{"compound": "amorphous Co70B25W5", "method": "r²SCAN", "remark": "a learned potential made the glass", "material density [g/cm³]": 9.119, "mean coordination": 12.0, "avg. bond length [Å]": 2.394, "formation energy [eV/atom]": 0.0334}